Computed values

compound & theory & remark & result & measured \\
\hline
fcc Ni (111) deposited on rhombohedral Bi2Te3 (0001) & r2SCAN+rVV10 & this method failed a lab check: work of separation & ideal work of separation 1.43 J m-2 & - \\
Al (111) deposited on NaCl (110) & r2SCAN+rVV10 & this method failed a lab check: a work of adhesion's change between two substrates & ideal work of separation 0.32 J m-2; Wad (capped at 2γ_metal) 0.32 J m-2; wetting angle 133 degrees & Al on NaCl: work of adhesion = 0.334 J/m² \\
cubic Fe (110) deposited on monoclinic Ta2O5 (100) & r2SCAN+rVV10 & this method failed a lab check: work of separation & ideal work of separation 1.72 J m-2 & - \\
Sn(100) on Ta2O5(100) (B-type pentoxide structure) & r2SCAN+rVV10 & this method failed a lab check: a work of adhesion's change between two substrates & ideal work of separation 0.47 J m-2; Wad (capped at 2γ_metal) 0.47 J m-2; wetting angle 102 degrees & - \\
hexagonal CdS (11-20) deposited on marcasite-type OsSb2 (010) & r2SCAN+rVV10 & - & ideal work of separation 0.71 J m-2; shortest interatomic distance across the interface 2.45 angstrom; interface dipole 0.00 eV & - \\
cubic LaMg2 (111) deposited on cubic PtSn2 (111) & r2SCAN+rVV10 & - & ideal work of separation 1.98 J m-2; shortest interatomic distance across the interface 2.97 angstrom; interfacial contact potential -1.20 eV & - \\
TiAl(101) on TiAl-ended Ti3AlC(111) (antiperovskite structure) & r2SCAN+rVV10 & - & ideal work of separation 4.16 J m-2; Wad (capped at 2γ_metal) 4.09 J m-2; wetting angle 0 degrees; interfacial spacing d 2.28 angstrom & - \\
trigonal Te (10-10) deposited on monoclinic Ga4GeO8 (001) & r2SCAN+rVV10 & - & ideal work of separation 0.37 J m-2; shortest interatomic distance across the interface 2.91 angstrom; interface dipole -0.46 eV & - \\
Ni (001) deposited on RuO2 (100) & r2SCAN+rVV10 & - & ideal work of separation 2.97 J m-2; Wad (capped at 2γ_metal) 2.97 J m-2; wetting angle 89 degrees; interfacial spacing d 1.42 angstrom & - \\
hexagonal Ti3Se4 (11-20) deposited on hexagonal InN (10-10) & r2SCAN+rVV10 & this method failed a lab check: work of separation & ideal work of separation 1.24 J m-2 & - \\
Pt(001) on SiO2(100) (rutile structure) & r2SCAN+rVV10 & this method failed a lab check: a work of adhesion's change between two substrates & ideal work of separation 0.44 J m-2; Wad (capped at 2γ_metal) 0.44 J m-2; wetting angle 146 degrees & - \\
Sb(0001) on B-ended ZrB2(0001) (aluminium diboride structure) & r2SCAN+rVV10 & - & ideal work of separation 1.60 J m-2; wetting angle 0 degrees; interfacial spacing d 2.14 angstrom & - \\
Fm-3m Pt(111) on Pnma SrCaGe(001) & r2SCAN+rVV10 & this method failed a lab check: work of separation & ideal work of separation 2.95 J m-2 & - \\
AlB2-type YSi2 (10-10) deposited on orthorhombic Bi2TeO6 (111) & r2SCAN+rVV10 & this method failed a lab check: work of separation & ideal work of separation 2.30 J m-2 & - \\
Ni(001) on HfO2(001) (baddeleyite structure) & r2SCAN+rVV10 & this method failed a lab check: a work of adhesion's change between two substrates & ideal work of separation 1.91 J m-2; Wad (capped at 2γ_metal) 1.91 J m-2; wetting angle 110 degrees & - \\
tetragonal Ta2Ni (211) deposited on monoclinic Ta2O5 (110) & r2SCAN+rVV10 & this method failed a lab check: work of separation & ideal work of separation 2.73 J m-2 & - \\